NaMnO2 [P-1], neutral Mn vacancy, 32-atom cell by WC → net μ_spin per cell 5 μB, maximum spin magnetic moment on a single atom 3.382 μB
YLuTa₂O₈ [C2, #5], neutral point defect Taᵢ, 24 atoms per supercell by mBJ → net μ_spin per cell 1 μB, maximum spin magnetic moment on a single atom 0.299 μB
Y3ScIn2N6 [Pmmm], neutral In vacancy, 24-atom cell by PBEsol (remark: doubtful: the moment doesn't fit the electron count, so bands are partly filled on this k-mesh) → net μ_spin per cell 2.604 μB, maximum spin magnetic moment on a single atom 0.400 μB
strontium copper tellurate [I4/m, #87], point defect N_{O} (5-fold site), x_N = 16.7% by PBEsol (remark: doubtful: the moment doesn't fit the electron count, so bands are partly filled on this k-mesh) → net μ_spin per cell 1.843 μB, maximum spin magnetic moment on a single atom 0.601 μB
Ga4Se3S [P3m1], Hg substituting for Ga (site 2 of 4), 1 in 16 by LDA (remark: doubtful: the moment doesn't fit the electron count, so bands are partly filled on this k-mesh) → net μ_spin per cell 0.556 μB, maximum spin magnetic moment on a single atom 0.029 μB
SiCO₄ [P2₁, #4], point defect B_{C}, sublattice concentration 1/4 by PBEsol+D3 → net μ_spin per cell 1 μB, maximum spin magnetic moment on a single atom 0.244 μB
Cd₄Hg₂STe₅ [P3m1, #156], neutral point defect V_{Cd} (site 4 of 4), 36 atoms per supercell by PBE (remark: doubtful) → net μ_spin per cell 0.211 μB, maximum spin magnetic moment on a single atom 0.026 μB
NaMnAs [P4/nmm], neutral Na-on-As antisite, 24-atom cell by PBE → net μ_spin per cell 0.000 μB, maximum spin magnetic moment on a single atom 3.362 μB
GaAl₂N₃ [Cmc2₁, #36], point defect C_{N} (next to 2 Al and 2 Ga), sublattice concentration 1/18 by PBEsol+D3(BJ) → net μ_spin per cell 1 μB, maximum spin magnetic moment on a single atom 0.171 μB
2H-silicon carbide, neutral point defect V_{Si}, 48 atoms per supercell by r2SCAN (remark: doubtful: the cell isn't fully relaxed) → net μ_spin per cell 2 μB, maximum spin magnetic moment on a single atom 0.401 μB
ordered MgGa₁.₅Al₀.₅O₄ [Cm, #8], point defect F_{O} (site 6 of 6), x_F = 6.25% by PBE (remark: doubtful) → net μ_spin per cell 0.124 μB, maximum spin magnetic moment on a single atom 0.038 μB
YSc₃O₆ [R3, #146], neutral point defect V_{Sc} (site 3 of 3), 40 atoms per supercell by PBE → net μ_spin per cell 2.998 μB, maximum spin magnetic moment on a single atom 0.447 μB
wurtzite magnesium telluride, point defect P_{Te}, sublattice concentration 1/18 by HSE03 (remark: doubtful) → net μ_spin per cell 1 μB
ordered Mg₀.₅Zn₀.₅O [P3m1, #156], point defect N_{O} (next to 3 Mg and 1 Zn), sublattice concentration 1/18 by LDA → net μ_spin per cell 1 μB, maximum spin magnetic moment on a single atom 0.662 μB
trigonal K₁.₅Na₀.₅CrO₄, point defect Br_{O} (2-fold site), x_Br = 12.5% by PBE → net μ_spin per cell 1 μB, maximum spin magnetic moment on a single atom 0.855 μB
hexagonal zinc selenide, point defect Sb_{Zn}, sublattice concentration 1/18 by PBE (remark: doubtful) → net μ_spin per cell 0.381 μB, maximum spin magnetic moment on a single atom 0.089 μB